Simulation summary

r2SCAN+rVV10 on rescaled r2SCAN geometries run on tantalum disilicide (P6222), N trapped at a vacancy of Si (remark: not checked against measurements) finished: log10 of the vacancies per host atom needed to trap half of the N (100 °C) = -17.4, log10 of the vacancies per host atom needed to trap half of the N (400 °C) = -9.9, log10 of the vacancies per host atom needed to trap half of the N (800 °C) = -6.5